| Formula | Case | Theory | Remark | Result |
|---|---|---|---|---|
| a-InGaZnO<sub>4</sub> (cooling rate 3 K/ps) | O atom (neighbours Ga at 1.86 Å (which has 3 O), Zn at 1.93 Å (4 O), In at 2.15 Å (5 O); 2.1 Å from the defect) at an O vacancy (charge 0; the missing O was bonded to 3 Ga; nearest metals Ga at 1.7 Å, Ga at 1.9 Å, Ga at 2.4 Å, Ga at 2.8 Å and Zn at 3.3 Å) | LAK on r2SCAN geometries | such values missed their lab check; a learned potential made the glass | electric quadrupole coupling constant C_Q of the O-17 nucleus 4.68 MHz; EFG asymmetry parameter η 0.31 |
| amorphous Ga-Zn-O with Ga:Zn = 1:2 | O atom (bonded to 1 Ga and 3 Zn; 2.85 Å from the defect) (the lower in coupling of 2 such) at an O vacancy holding two H (charge +2; as one H on metal and a hydroxyl; the missing O was bonded to 2 Ga and 1 Zn; nearest metals Ga at 1.8 Å, Ga at 1.9 Å, Zn at 2.3 Å, Zn at 2.7 Å and Zn at 3.6 Å) | HSE06 on r2SCAN geometries | such values missed their lab check; a learned potential made the glass | electric quadrupole coupling constant C_Q of the O-17 nucleus -2.80 MHz |
| amorphous phase of In-Ga-Zn-O with 2:1:1 cation stoichiometry | O atom (bonded to 3 In; to 4 In without the defect; 2.21 Å from the defect) at an O vacancy (charge +2; the missing O was bonded to 2 In and 1 Ga; nearest metals In at 2.3 Å, Ga at 2.4 Å, In at 2.4 Å, In at 2.7 Å and Ga at 3.5 Å) | HSE06 on r2SCAN geometries | such values missed their lab check; a learned potential made the glass; includes a lasting rearrangement of the glass | electric quadrupole coupling constant C_Q of the O-17 nucleus 6.45 MHz |
| Ga<sub>2</sub>O<sub>3</sub> (amorphous) | O atom (bonded to 4 Ga; to 3 Ga without the defect; 2.80 Å from the defect) at interstitial H (charge +1; as a hydroxyl; nearest metals Ga at 2.4 Å, Ga at 2.5 Å, Ga at 2.5 Å, Ga at 2.7 Å and Ga at 2.8 Å) | LAK on r2SCAN geometries | such values missed their lab check; a learned potential made the glass | electric quadrupole coupling constant C_Q of the O-17 nucleus -3.93 MHz |